First-principles data

Calculations on Ni2Pr2I [P6_3/mmc] with r²SCAN (remark: 4f moments left out; the magnetic order is undecided) yield a largest atomic moment of 0.07 μB, a magnetisation of 0.01 T, a size of the spin polarisation at Fermi level of 14 % and a lead of parallel spins over the best other order of 0.0 meV per magnetic atom.
Calculations on Ga4Mg7B12 [R3m] (NSP calculation) with r²SCAN yield a volume of 11.3 Å³ per atom.
With r²SCAN, we obtain for Ga4NiPa2Sb2 [I4/mmm] a volume of 21.6 Å³ per atom.
With PBE, we obtain for NiSi2/Si (type A, doping 2.5 × 10²⁰ cm⁻³) an electron barrier of 0.315 eV, a work of separation of 2.25 J/m², a Fermi level's depth in the slab's own bands of 0.00 eV, a log10 of the n-type contact resistivity of -9.01 Ω cm² and a log10 of the p-type contact resistivity of -8.80 Ω cm².
Calculations on IrTeI [Pmmn] with r²SCAN+rVV10 yield a volume of 28.6 Å³ per atom.
With vdW-DF3-opt2, we obtain for Ba2RhI2 [R-3m] a density of 5.36 g/cm³, an energy above competing phases of 442 meV/atom and a states at Fermi level of 0.39 per eV per atom.
Calculations on PbThF6 [P-6m2] with HSE06 yield a calculated band gap of 5.81 eV.
Calculations on Si: silicon with 3 Si removed, in charge state −2, structure df3870 with PBEsol yield an energy from the start of -1.75 eV.